amorphous InGaZnO4 (cooled at 3 K/ps), O atom (bonded to 1 In, 1 Ga and 1 Zn; 3.04 Å from the defect) at interstitial H (charge -1; as H on metal; nearest metals In at 1.8 Å, Zn at 1.9 Å, Zn at 2.1 Å, Zn at 2.3 Å and In at 3.2 Å) | HSE06 on r2SCAN geometries (remark: such values missed their lab check; a learned potential made the glass; usually not the lowest form at this charge; includes a lasting rearrangement of the glass) | ¹⁷O quadrupole coupling C_Q (eQV_zz/h): 4.90 MHz